| crystal | theory | result |
|---|---|---|
| adsorbed CH$_3$C(CH$_3$)NH on Mo(321) | rev-vdW-DF2 | smallest bond length between C of the adsorbate and Mo of the surface 2.22 Å; smallest bond length between N of the adsorbate and Mo of the surface 2.10 Å; C–C bond length in the adsorbate 1.51 Å; d(C–N) in the adsorbate 1.42 Å |
| adsorbed CH$_3$NCH on β-phase Mo$_2$N(001) with a mixed Mo–N termination | rev-vdW-DF2 | smallest bond length between C of the adsorbate and Mo of the surface 2.15 Å; smallest bond length between N of the adsorbate and Mo of the surface 2.17 Å; longest C-H bond length in the adsorbate 1.11 Å; longest C-N bond length in the adsorbate 1.47 Å |